Calculated properties

Crystal, Case, Functional, Remark, Result
"Si0.5Ge0.5(100)-(2×1), with one Cl on each dimer atom", "etch step (*Ge)2(*SiCl)GeCl + H(g) → (*Ge)(*SiCl)GeHCl + *Ge• (H• breaking the Ge-Ge back bond), at a site with one Ge that starts bonded to Cl at 2.16, Ge at 2.44, Ge at 2.45 and Si at 2.47 Å, whose 2.45 Å bond breaks, 1.22 nm² cell", r2SCAN+rVV10, one random arrangement of the alloy, ZPE correction to the reaction energy (separated reactants → product) 0.19 eV
"Si(100)-(2×1), with one H on each dimer atom", "etch step (*Si)2SiCl2 → the surface without it + SiCl2(g) (SiCl2 leaving; once the site has reacted with 1 HCl), 1.18 nm² cell", r2SCAN+rVV10, -, zero-point correction to the reaction energy to the separated products -0.10 eV
single-silanol-terminated (101) surface of α-cristobalite SiO2 with a hydroxyl density of 4.9 nm⁻², "etch step (*O)3Sn(OH) + HF(g) + H2O(g) → (*O)3SnF + H2O(g) + H2O(g) (HF replacing OH, with H2O as the proton's relay; Sn in place of the reacting Si atom), 1.63 nm² cell", r2SCAN+rVV10, -, zero-point energy correction to the reaction energy from separated reactants to separated products 0.00 eV
"NH2/H-terminated AlN(10-10), with one NH2 per surface Al and one H per surface N", "reaction N-AlMe(OiPr)* + H → N-AlMe(OCMe2)* + H2 (hydrogen abstraction by a radical; following N-H* + AlMe2(OiPr) → N-AlMe(OiPr)* + CH4; the grafted Al is bonded to one N and one NH2 of the surface), 0.93 nm² cell", r2SCAN+rVV10, -, zero-point energy correction to the reaction energy from the separated reactants to the separated products -0.10 eV